Computed values

Hg2OF2 in C2/m
functional: DFT-HSE06
total magnetic moment per atom: 0.00 μB/atom

Ga4TeSe3 in Cm
functional: DFT-r2SCAN
total magnetic moment per atom: 0.00 μB/atom

irarsite (IrAsS) in P213
functional: DFT-r2SCAN
total magnetic moment per atom: 0.00 μB/atom

Hg3ZnSe4 in I-42m
functional: r2SCAN+rVV10
total magnetic moment per atom: 0.00 μB/atom

LaAuBi2 in P4/nmm
functional: DFT-r2SCAN
total magnetic moment per atom: 0.00 μB/atom

ordered Mg0.5Hg0.5Se in Pmn21
functional: r2SCAN+rVV10
total magnetic moment per atom: 0.00 μB/atom

Bi7Cu16CrO32 in C2
functional: r2SCAN+U
total magnetic moment per atom: 0.00 μB/atom

HfRh2Sn2 in Pmmn
functional: DFT-r2SCAN
total magnetic moment per atom: 0.00 μB/atom

ZnInGeAs3 in Cm
functional: DFT-r2SCAN
total magnetic moment per atom: 0.00 μB/atom

Ag2Ga2Se3S in C2
functional: r2SCANh
total magnetic moment per atom: 0.00 μB/atom

Sc4CNS2 in P2/m
functional: r2SCAN+rVV10
total magnetic moment per atom: 0.00 μB/atom

α-Zr5Si4
functional: DFT-PBEsol
total magnetic moment per atom: 0.00 μB/atom